First-principles data

rev-vdW-DF2 run on one more NH adsorbate on a Mo(110) slab preloaded with 7.1 NH per nm², surface cell area 1.12 nm² (remark: the layer rearranges into a higher form than its reference, and a lower one may exist; the layer has a lower arrangement that the search missed; the search may have missed a lower arrangement of the layer) finished: sum of net atomic Bader charges over the adsorbate = -0.93 e, adsorption-induced work function change = -0.11 eV, maximum harmonic vibrational wavenumber of the adsorbate = 3345 cm-1
HSE06 on r²SCAN geometries run on InGaZnO₄ with an amorphous structure, In atom (bonded to 6 O; 2.23 Å from the defect) at an O vacancy (charge +2; the missing O was bonded to 3 In and 1 Zn; nearest metals In at 2.2 Å, Zn at 2.3 Å, In at 2.4 Å, In at 2.6 Å and Ga at 3.1 Å) (remark: such values missed their lab check, which had only other elements; a learned potential made the glass) finished: ¹¹⁵In NQCC (C_Q) = 321 MHz
r2SCAN run on Zr adatom on the C49 ZrSi₂(021) slab terminated by a layer of Si atoms, bulk-terminated surface (remark: this method missed its lab check on pure metals' adatoms; a lower form of the defect may exist; uses lower magnetic states in which it wasn't relaxed; another, rearranged cut of this plane is lower; this ideal face wouldn't be stable in equilibrium) finished: barrier height for migration along the [100] direction = 1.37 eV, sum of formation and migration energies for diffusion along [100], stoichiometric composition at 300 °C = 3.36 eV
transition-state theory on PBEsol with r²SCAN+rVV10's prefactor run on single Mo adatom on Ta(110) with Cu in a quarter of its top layer (remark: not checked against measurements; the added element's arrangement is assumed) finished: rate constant k_hop(25 °C) per path, easiest direction = 3.5e-10 s⁻¹, rate constant k_hop(100 °C) per path, easiest direction = 1e-05 s⁻¹, rate constant k_hop(250 °C) per path, easiest direction = 1.2 s⁻¹, rate constant k_hop(400 °C) per path, easiest direction = 790 s⁻¹
r²SCAN ΔSCF on r²SCAN+rVV10 geometries run on hydroxyl-terminated α-Al₂O₃(0001) at a bridging OH coverage of 15.3 nm⁻², Hf atom (in C3H8HfN; bonded to N, and to 3 O of the surface) of the adsorbed product of the step O-H* + (O)2Hf(NEtMe)2* → (O)3Hf(NEtMe)* + HNEtMe (earlier: Hf(NEtMe)4 binds at O-H and loses NEtMe as HNEtMe, then the grafted group loses NEtMe as HNEtMe to another O-H), surface coverage 0.73 nm⁻² (remark: not checked against measurements; the product may have lower forms; less sure for a transition metal in a compound) finished: Hf 4f7/2 binding energy shift relative to Hf bonded to 4 N in gas-phase Hf(NEtMe)4 = -0.52 eV, initial-state part of the Hf 4f7/2 shift (relative to Hf bonded to 4 N in gaseous Hf(NEtMe)4) = -0.26 eV, final-state (screening) part of the Hf 4f7/2 shift (relative to Hf bonded to 4 N in gaseous Hf(NEtMe)4) = -0.26 eV
r²SCAN-D4/SMD//B3LYP-D4 with 12 explicit outer waters run on acid dissociation [Cu(NO₃)(H₂O)₃] ⇌ [Cu(NO₃)(OH)(H₂O)]⁻ + H₂O + H⁺ in aqueous solution, ligand, in any protonation state: nitrate (remark: the same calculation in ωB97M-V/SMD missed its lab check; the method's mean absolute error on like measurements is 2.6 log units) finished: −log₁₀ Ka (T = 25 °C) = 7.2
r2SCAN run on a-Ga-Zn-O (cation ratio Ga:Zn = 1:2), Zn atom (neighbours O at 1.91, 1.92, 1.98 and 2.31 Å; nearest metal Ga at 2.78 Å; 2.52 Å from the defect) at an O vacancy (charge +2; the missing O was bonded to 1 Ga and 2 Zn; nearest metals Zn at 2.5 Å, Zn at 2.5 Å, Ga at 2.9 Å, Ga at 3.1 Å and Ga at 3.4 Å) (remark: not checked against measurements; a learned potential made the glass; includes a lasting rearrangement of the glass; without the cell's charged background, about 0.2 eV higher per unit of positive charge; with the core hole its sign may differ) finished: Zn 1s binding energy shift without final-state effects, relative to the Zn average in the defect-free film = 0.66 eV, ΔEB(Zn 1s, initial state) with respect to the same site in the defect-free cell = 0.86 eV
r2SCAN run on amorphous In-Ga-Zn oxide (In:Ga:Zn = 1:3:6), O atom (bonded to 1 Ga and 2 Zn; 2.96 Å from the defect) at an O vacancy (charge 0; the missing O was bonded to 2 Ga and 2 Zn; nearest metals Ga at 1.4 Å, Ga at 1.6 Å, Zn at 2.1 Å, Zn at 2.5 Å and Zn at 3.3 Å) (remark: such values missed their lab check; a learned potential made the glass) finished: C_Q(¹⁷O) = 4.75 MHz, asymmetry parameter of the nuclear quadrupole interaction = 0.65
DLPNO-CCSD(T)/CBS//B3LYP-D4 plus ωB97M-V/SMD solvation run on Si–Si bond rupture in aqueous medium with HF as the etching species (silicon represented by the cluster SiH(SiH₃)(OH)–SiH₃), with 3 extra explicit water molecules and 1 M etchant, via an associative route (remark: this method missed its lab check) finished: free energy of activation ΔG_act (25 °C, max. rise from reactants or any prior minimum) = 97.1 kJ mol⁻¹, log10 of the pseudo-first-order Eyring rate constant per bond in s⁻¹ at 25 °C and 1 mol/L etchant = -4.2
HSE06 on r²SCAN+rVV10 geometries run on zinc-blende AlN doped with 18.8% Ca on the cation sublattice and compensated by 6.25% vacancies on the N sublattice, cell and ions relaxed to zero stress, single Al₃₉Ca₉N₄₅ SQS cell (remark: not checked against measurements) finished: valence-band maximum relative to that of the wurtzite phase, aligned at the anions = 0.00 eV, CBO with respect to the wurtzite phase (anion-aligned, positive if higher than in wurtzite) = 0.50 eV
r²SCAN-D4//ωB97X-D3(BJ) run on gaseous MoH(CO)3⁺, singlet, cation of: tricarbonylhydridomolybdenum finished: singlet–triplet electronic energy gap (ET − ES) = 0.54 eV
PBEsol at r²SCAN's lattice run on diamond cubic silicon in Fd3̄m, Se on a lattice site complexed with a N interstitial defect (Se_Si–Nᵢ), charge +1, Cs symmetry, local vibrational mode: the 2nd highest of 3 finished: harmonic vibrational frequency (64-site supercell, single k-point) = 675 cm-1